DFT results

| Compound | System | Functional | Remark | Result |
|---|---|---|---|---|
| an As vacancy near the interface of Al2O3 on In0.5Ga0.5As(110) | 5.0 Å into the In0.5Ga0.5As from interface 1, the upper (110) face of In0.5Ga0.5As against Al2O3, at a site bonded to 2 Ga + 2 In | hybrid DFT (HSE06) | one site in one model; one charge is only metastable; includes a wider rearrangement of the stack; not converged with the cell's size; this method missed its lab check; includes rebonding | vertical level above valence band of In0.5Ga0.5As (charge -1 to -2) 1.20 eV; relaxation energy after the vertical transition (charge -1 to -2) 0.11 eV; mass-weighted displacement ΔQ between the charge states (-1/-2) 14.0 amu^½ Å |
| substitutional P on the In site near the interface of In0.5Ga0.5As grown pseudomorphically on InP(001) | 1.0 Å into the InP from interface 1, at a site bonded to 2 As + 2 P | hybrid DFT (HSE06) | one site in one model; this method missed its lab check | vertical level above valence band of In0.5Ga0.5As (charge +2 to +1) 0.66 eV; relaxation energy after the vertical transition (charge +2 to +1) 0.24 eV; vertical level above valence band of In0.5Ga0.5As (charge +1 to +2) 0.06 eV; relaxation energy after the vertical transition (charge +1 to +2) 0.36 eV; mass-weighted displacement ΔQ between the charge states (+2/+1) 4.2 amu^½ Å |
| missing arsenic atom near the interface of In0.5Al0.5As coherently grown on In0.5Ga0.5As(001) | 9.5 Å into the In0.5Ga0.5As from interface 2, at a site bonded to 2 Ga + 2 In | hybrid DFT (HSE06) | one site in one model; one charge is only metastable; this method missed its lab check; includes rebonding | vertical level above valence band of In0.5Ga0.5As (charge +2 to +1) 0.11 eV; relaxation energy after the vertical transition (charge +2 to +1) 0.68 eV; mass-weighted displacement ΔQ between the charge states (+2/+1) 8.0 amu^½ Å |